First-principles data

When C10H8BrNO2S (P-1) is calculated with HSE06+D3, the calculated Eg (direct) is 4.777 eV.